Simulation summary

## *N2O → *N2 + *O on CH2CHCH2*-precovered Mo(110), 2.7 CH2CHCH2* nm⁻², periodic surface cell of 1.12 square nanometres
rev-vdW-DF2 results
length of the breaking N-O bond in the transition state: 1.60 Å
TS imaginary mode frequency with a frozen slab (absolute value): 91 cm-1
net charge on the adsorbate at the saddle point (Bader partitioning): -1.74 e
zero-point energy correction to the forward activation energy: -0.01 eV